DFT results

Q: What does r2SCAN+SOC give for Lu3AsS2 (P-3m1)?
A: The formation energy from the elements is -1.98 eV atom⁻¹.